First-principles data

We ran HSEsol on Rh2FeAl (space group P4/mmm) and found that its density of states within about 0.2 eV of the Fermi level is 0.197 states/eV per atom, its spin polarisation near the Fermi level is -29.20 % and its largest spin moment on one atom is 3.608 μB. When WMoIrCo (space group Pmmm) (same cell size and shape as WMoIrPt) is calculated with DFT-LDA, the density of states within about 0.2 eV of the Fermi level is 0.695 states/eV per atom, the mean Fermi velocity is 4.997 10⁵ m/s and the largest spin moment on one atom is 0.000 μB. We ran GGA-PBEsol on YIrPO (space group P4/nmm) and found that its density of states within about 0.2 eV of the Fermi level is 0.230 states/eV per atom, its shear modulus (Hill average) is 62.47 GPa, its Young's modulus (Hill average) is 162.1 GPa, its elastic constant C11 is 280.8 GPa, its elastic constant C12 is 128.3 GPa and its elastic constant C13 is 78.57 GPa. When MnP-type NiSi (space group Pnma) (under biaxial strain of -1% in the (100) plane) is calculated with r²SCAN, the density of states within about 0.2 eV of the Fermi level is 0.232 states/eV per atom, the energy relative to the unstrained cell is 2.315 meV/atom and the mean in-plane stress, positive in tension is -3.273 GPa. We ran r2SCAN+SOC on TiNbSi4 (space group F222) and found that its density of states within about 0.2 eV of the Fermi level is 0.246 states/eV per atom. When Li3Tl (space group Fm-3m) (+1% biaxial strain in the (111) plane) is calculated with PBEsol+SOC, the density of states within about 0.2 eV of the Fermi level is 0.397 states/eV per atom and the mean Fermi velocity is 7.845 10⁵ m/s. When TiIrRhPt (space group Pmmm) (+3% uniaxial strain along [100]) is calculated with GGA-PBEsol, the density of states within about 0.2 eV of the Fermi level is 0.529 states/eV per atom, the mean Fermi velocity is 5.021 10⁵ m/s, the energy relative to the unstrained cell is 12.50 meV/atom and the uniaxial stress, positive in tension is 9.240 GPa. When In2Bi2Te5 (space group P-3m1) is calculated with r2SCAN+D3(BJ), the density of states within about 0.2 eV of the Fermi level is 0.336 states/eV per atom. We ran vdW-DF3-opt1 on TiMnRhPb (space group F-43m) and found that its density of states within about 0.2 eV of the Fermi level is 0.413 states/eV per atom, its mean Fermi velocity is 1.524 10⁵ m/s, its shear modulus (Hill average) is 73.07 GPa, its Young's modulus (Hill average) is 193.7 GPa, its elastic constant C11 is 270.4 GPa and its elastic constant C12 is 141.7 GPa. When Nb2Co3Cu (space group R-3m) is calculated with LDA (VWN), the density of states within about 0.2 eV of the Fermi level is 1.346 states/eV per atom. When MoNi2Ga (space group P4/mmm) is calculated with GGA-PBEsol, the density of states within about 0.2 eV of the Fermi level is 0.847 states/eV per atom, the shear modulus (Hill average) is 90.48 GPa, the Young's modulus (Hill average) is 238.4 GPa, the elastic constant C11 is 336.7 GPa, the elastic constant C12 is 142.2 GPa and the elastic constant C13 is 185.3 GPa. When CdSc2O (space group R3m) (same cell size and shape as MgSc2O) is calculated with mBEEF, the density of states within about 0.2 eV of the Fermi level is 0.653 states/eV per atom and the mean Fermi velocity is 2.948 10⁵ m/s.